First-principles data

Crystal  Symmetry  Theory  Remark  Mixing enthalpy with respect to C2/m Bi₃Sb₂Se₂ and C2/m Bi₃As₂Se₂ [meV atom⁻¹]
triclinic Bi₆SbAs₃Se₄  P1, no. 1  LDA  doubtful: it includes the strain energy of another functional's geometry  4.102